Computed values

crystal & method & remark & thermochemical threshold energy at 0 K [eV] \\
\hline
gas-phase electron–GeBrI3 collision process yielding the GeBrI2⁺ fragment ion, a neutral I atom and 2 free electrons & CCSD(T)//ωB97X-D3(BJ) & not checked against measurements & 10.00 \\